When bulk self-diffusion of aluminum is calculated with r2SCAN (remark: this method missed its lab check), the migration barrier of the Al vacancy is 0.77 eV and the migration barrier of the Al self-interstitial is 0.14 eV.